## Li2InBS4 in I-4, no. 82
DFT-PBEsol results
volume: 18.5 Å³ per atom

## Ba2Mg2As2O in I4/mmm, no. 139
DFT-HSE06 results
theoretical band gap: 0.91 eV

## SrMgAg in P4/nmm
rev-vdW-DF2 results
density of states within about 0.2 eV of the Fermi level: 0.659 states/eV per atom

## ZrAu4Zn3 in P4/mmm, no. 123
DFT-HSE06 results
density of states within about 0.2 eV of the Fermi level: 0.421 states/eV per atom

## Mo2Nb2CN3 in Pmm2, no. 25
MGGAC results
theoretical band gap: 0.00 eV

## Ruddlesden-Popper Ba2ZrO4 in I4/mmm, no. 139, under an applied pressure of 9 GPa
DFT-HSE06 results
theoretical smallest direct gap: 4.830 eV

## Au3Ag3Al2 in P-62m
DFT-HSE06 results
theoretical band gap: 0.00 eV

## ordered Ba0.5Sr0.5Ag2GeSi in Amm2, no. 38
PET-OMAD-S (machine-learned potential) results
transverse speed of sound in a polycrystal: 2.389 km/s
elastic Debye temperature: 287.5 K

## AgCdAlSe3 in Cm
DFT-PBEsol results
theoretical smallest direct gap: 0.295 eV

## Mg5ZnSe2Te4 in P3m1, no. 156
r2SCAN0 results
theoretical band gap: 3.41 eV

## TaIrRhZn in I-4m2, no. 119, -0.75% strain applied along the [001] axis
DFT-r2SCAN results
density of states within about 0.2 eV of the Fermi level: 0.262 states/eV per atom
mean Fermi velocity: 7.492 10⁵ m/s
energy relative to the unstrained cell: 0.410 meV/atom
uniaxial stress, positive in tension: -1.528 GPa

## ordered Mg0.75Zn0.25O in P-43m, no. 215
DFT-r2SCAN results
lattice constant a: 4.555 Å
density: 3.554 g/cm³
mean distance to the nearest neighbour: 1.969 Å
shortest distance from Mg to its first shell of neighbours: 1.966 Å
longest distance from Mg to its first shell of neighbours: 1.966 Å